DFT results

Crystal & Space group & System & Method & Result \\
\hline
tetragonal Zn4Cu4Ca(100) slab & No. 87 & t_film = 8.2 Å & WC & electronic density of states near the Fermi level (within about 0.2 eV) 0.342 states/eV per atom \\
tetragonal ordered Mg0.125Cd0.125Zn0.75S & No. 111 & point defect Hg_{Zn} (site 1 of 3), sublattice concentration 1/12 & DFT-HSE06 & computed maximum gap around the Fermi energy 2.904 eV; computed E_gap (HOMO-LUMO) 2.904 eV \\